Calculated properties

| crystal | space group | system | functional | atomic volume [Å^3/atom] |
|---|---|---|---|---|
| tetragonal ordered Zr0.5Ti0.5O2 | P-4m2 | pressure: 4 GPa | rigid-ion Morse (force field) | 10.9 |